DFT results

Within r2SCAN+rVV10 on r2SCAN geometries, one Ag atom inserted into a silicon-rich a-SiN:H network containing 13% hydrogen (q = 0, average of the lowest-energy sites of the cells) (remark: not checked against measurements; the glass is a bond-switching model; the guest binds to a flaw of the glass in some cells) is found to have a solution energy (against bulk Ag) of 1.82 eV and a solution energy (against a free Ag atom) of -1.35 eV.
An aluminum self-interstitial (Al_{i}) in AlPd [P213] (interstitial void site, not a split interstitial, lowest-energy configuration found) was studied in RPBE + dilute-defect thermodynamics with r2SCAN vibrations (remark: not checked against measurements), where its log10 of the equilibrium concentration per lattice site at 400 °C (stoichiometric crystal) equals -22.5, its log10 of the equilibrium concentration per lattice site at 400 °C (0.2 at.% excess Al) equals -18.9 and its log10 of the equilibrium concentration per lattice site at 400 °C (0.2 at.% excess Pd) equals -26.1.